single Cu atom adsorbed on a pseudomorphic Co bilayer on Rh(111) / PBEsol (remark: the adatom is metastable, as it's lower once it enters or rearranges the surface; the added element's arrangement is assumed) / d(ad–Co), shortest, most stable site 2.35 angstrom / adatom z coordinate at its ground-state site, with the clean surface's topmost atom at z = 0 1.66 angstrom / atoms-in-molecules (AIM) charge at the lowest-energy site -0.08 e / Hirshfeld spin moment (absolute value) of the adsorbed atom at its global-minimum adsorption site 0.11 μB